Task: estimate the DFT (PBEsol) result for Rb5Hg19 (I4/m).
Answer: density of states within about 0.4 eV of the Fermi energy 0.356 states/eV per atom

Q: What does DFT (r2SCAN) give for the neutral calcium self-interstitial (Ca_{i}) in CaZn4Si3 (P4/mmm) (32-atom cell)?
A: The density of states within about 0.4 eV of the Fermi energy is 0.197 states/eV per atom.

Task: estimate the HSE12 result for Pt substituting for Cu in AgCuAl6 (Fm-3m) (1 in 4) (remark: doubtful).
Answer: density of states within about 0.4 eV of the Fermi energy 0.314 states/eV per atom

Task: estimate the hybrid DFT (HSE06) result for VTiTaC3 (P3m1).
Answer: density of states within about 0.4 eV of the Fermi energy 0.259 states/eV per atom